Simulation summary

TaWSe4 in C2/m
functional: r2SCAN+rVV10
remark: doubtful
density of states within about 0.4 eV of the Fermi level: 0.419 states/eV per atom

Pa3Sb4 in I-43d, uniaxial [110] strain of -0.5%
functional: PBEsol
volume: 26.2 Å³/atom

TiSiO4 in Cmmm, -2.25% uniaxial strain along [100]
functional: r2SCAN0
calculated smallest direct gap: 3.772 eV

ordered MgS0.375Se0.625 in R3m
functional: SevenNet-l3i5 (machine-learned potential)
volume: 25.5 Å³/atom

ordered Hf0.75Zr0.25O2 in Cmmm, at 10 GPa
functional: r2SCAN
remark: doubtful
hole mass (harmonic mean over directions): 0.703 m_e

WCoNiSi6 in P3m1
functional: PBEsol
formation energy: -0.31 eV/atom

H2HgSnO4 in Pmc21
functional: HSE06@PBE
calculated smallest direct gap: 1.726 eV

Al3As2P in Cmc21
functional: PBEsol
hole mass (harmonic mean over directions): 0.337 m_e
shear modulus (Hill average): 39.92 GPa
Young's modulus (Hill average): 102.1 GPa
Poisson's ratio (Hill average): 0.279
Vickers hardness (empirical estimate): 6.028 GPa

CdCl2 in P-4m2
functional: LDA
remark: doubtful: it includes the strain energy of another functional's geometry
energy relative to the R-3m structure: 107.0 meV/atom

Au2Ga in P63/mmc
functional: PBEsol
density: 15.21 g/cm³
mean distance to the nearest neighbour: 2.692 Å
lattice constant a: 4.564 Å
lattice constant c: 5.613 Å
mean distance from the Au site to its first shell of neighbours: 2.915 Å

CdMn2ZnTe4 in Cm, +2% biaxial strain in the (001) plane
functional: PBE
largest spin moment on one atom: 4.811 μB

AgTaO3 (silver tantalate) in R-3c, uniaxial [1-100] strain of +4.5%
functional: r2SCAN+rVV10
calculated band gap: 2.10 eV

Ge3Si8C in Cm
functional: PET-OMAD-S (machine-learned potential)
formation energy: 0.25 eV/atom

rutile vanadium dioxide in P42/mnm, +2.4% (001) biaxial strain
functional: PBEsol
strain normal to the (001) plane: -1.691 %

CrMoN2 in Pmm2, -1.5% (001) biaxial strain, out-of-plane dimension fixed
functional: PBEsol
density of states within about 0.2 eV of the Fermi level: 0.578 states/eV per atom
mean Fermi velocity: 3.745 10⁵ m/s
energy relative to the unstrained cell: 13.05 meV/atom
mean in-plane stress, positive in tension: -15.57 GPa

HgSO4 (mercuric sulfate) in F-43m
functional: LDA
remark: doubtful: it includes the strain energy of another functional's geometry
formation energy: -1.13 eV/atom
measured: HgSO4 (orthorhombic, Pmn21): formation enthalpy = -704.2 kJ/mol (298 K)

alpha-cesium tin bromide, +2.4% (001) biaxial strain
functional: PBEsol
density: 4.050 g/cm³
mean distance to the nearest neighbour: 3.158 Å
shortest distance from Cs to its first shell of neighbours: 4.125 Å
longest distance from Cs to its first shell of neighbours: 4.187 Å
strain normal to the (001) plane: -0.630 %

Ba2TiSnO6 in P4/mmm
functional: HSEsol
remark: doubtful: the step to a band edge, which was taken from another method's bands, may not hold here
calculated smallest direct gap: 4.329 eV

MnFe2Si in R-3m, -0.75% biaxial strain in the (11-20) plane
functional: PBE
remark: doubtful
density of states within about 0.4 eV of the Fermi level: 0.733 states/eV per atom
largest spin moment on one atom: 2.533 μB
energy relative to the unstrained cell: 1.875 meV/atom
mean in-plane stress, positive in tension: -3.621 GPa

TeSe3 in P4/mmm, +1.6% uniaxial deformation along [001], cell otherwise fixed
functional: LDA
remark: doubtful
mean Fermi velocity: 12.44 10⁵ m/s
energy relative to the unstrained cell: 2.136 meV/atom

AuScHg2 in Fm-3m
functional: PBEsol
density of states within about 0.2 eV of the Fermi level: 0.360 states/eV per atom
mean Fermi velocity: 7.729 10⁵ m/s

ordered Ta0.25Nb0.75N in Pmm2
functional: SCAN
mean electron effective mass: 0.49 m_e

HfSn3O8 in P-4m2
functional: MACE-MPA-0 (machine-learned potential)
volume: 11.6 Å³/atom

Cr2Co21B6 in Fm-3m
functional: PBE
formation energy: -0.17 eV/atom